At the HSE06 level, Cs5AuP2 (R-3m, no. 166) shows a calculated minimum direct energy gap of 1.71 eV.
At the HSEsol level, Rb2CuBi (Cmcm) shows a calculated minimum direct energy gap of 1.30 eV, a crystallographic density Dx of 4.98 g/cm³ and an E_compound − E_competing phases of 21 meV per atom.
According to HSE06+D3, LiOsWO6 (Pbcn, no. 60) has a calculated minimum direct energy gap of 1.83 eV and a crystallographic density Dx of 8.33 g/cm³.
At the HSE06 level, KNaCoO3 (P21, no. 4) shows a calculated minimum direct energy gap of 3.11 eV and a crystallographic density Dx of 2.89 g/cm³.
According to HSE06, cadmium phosphorus triselenide (Cd2P2Se6) (P-31c, no. 163) has a calculated minimum direct energy gap of 2.39 eV.
At the r2SCAN+U level, La4Ni3O8 (I4/mmm) shows a calculated minimum direct energy gap of 1.20 eV.
According to r2SCAN, GdLuO2Se (Cmce, no. 64) has a calculated minimum direct energy gap of 2.69 eV.
At the HSE06 level, RbAlSi (C2/m) shows a calculated minimum direct energy gap of 1.12 eV.